DFT results

r²SCAN+U gives CaFe2(SeO3)4 [P1] an average partial charge on calcium by Bader partitioning of 1.69 e, an average partial charge on iron by Bader partitioning of 1.99 e, an average partial charge on selenium by Bader partitioning of 2.08 e and an average partial charge on oxygen by Bader partitioning of -1.17 e.
r²SCAN+rVV10 shifted to the HSE06 gap predicts that Fr2LiCmI6 [Fm-3m] has a static refractive index n(0) of 1.92, a high-frequency dielectric constant ε∞ of 3.70, a real part of the complex refractive index at 589 nm of 1.98, an Abbe number (νd) of 25, a direct-transition absorption onset at α = 1 × 10⁴ cm⁻¹ of 4.15 eV and a computed absorption edge offset above Eg of 0.11 eV.